Calculated properties

With DFT (r2SCAN), we obtain for a film, in (001) orientation, of InRh₂Ta₂ (about 8 Å thick (on the ordered crystal's own axes), with Nb for the outermost Ta) a work function of 4.37 eV. Calculations on the Ru₂Si (0 1 0) surface (space group Pnma, orthorhombic) (4.0 Å film) with DFT (r2SCAN) yield a work function of 4.71 eV. Calculations on the Al₃PtTi₂ (101̄0) surface (space group P6₃/mmc, hexagonal) (4.5 Å film) with hybrid DFT (HSE06) (remark: doubtful) yield a work function of 4.15 eV. Calculations on the SnPdBa (1 1 0) surface (space group P2₁3, cubic) (10.0 Å film) with AM05 yield a work function of 1.95 eV.